{"formula": "Ti(CH3CH(CH3)O)4 adsorbed on Si-terminated C54-TiSi2(111)", "xc": "optB88-vdW//rev-vdW-DF2", "remark": "the same calculation in rev-vdW-DF2 missed its lab check", "Ead (negative = bound) [eV]": -2.07, "formation energy w.r.t. Ti(s) + CH4(g) + H2O(g) + H2(g) [eV]": 1.73}